DFT results

| Crystal | System | Method | Remark | Co 2p3/2 chemical shift referenced to the substrate's own Co 2p3/2 line [eV] |
|---|---|---|---|---|
| clean (0001) surface of cobalt | surface Co atom (bonded to 9 Co, and to S of the adsorbate; 0.1 Å above the adsorbate-free surface's top heavy atom; one of 2 alike) beside the adsorbed product of the step EtSH → SEt* + H* (EtSH dissociates at a bond to H), areal coverage of 1.19 per square nanometer | RPBE ΔSCF on r2SCAN+rVV10 geometries | its lab check passed, but had no case like this; the product may have lower forms; about the mean of a spin-split line | -0.16 |
| clean CoSi₂(111) with the surface stacking sequence Si/Co/Si | surface Co atom (bonded to 7 Si, and to Si of the adsorbate; 0.5 Å below the adsorbate-free surface's top heavy atom; one of 2 alike) beside reacted trisilylamine (split into H7NSi3 (on Co and Si), H (on Co) and H (on Co and Si)), areal coverage of 0.91 per square nanometer | RPBE ΔSCF on r2SCAN+rVV10 geometries | its lab check passed, but had no case like this; other products may be lower | 0.30 |